compound & case & theory & remark & b(⁹¹Zr) (axial hf coupling, A∥ = a + 2b) [MHz] \\
\hline
m-ZrO$_{2}$ & Zr-site Ti (Ti$_{Zr}$), charge +2, spin 1, about C1 symmetry, nucleus: Zr with 7 O at 2.02 to 2.33 Å, 2.33 Å from the atom with the most spin & PBEsol on HSE06 geometries & hardly checked against measurements for such a metal; a lower, rearranged state exists; the isotropic part lacks core polarization & -0.16 \\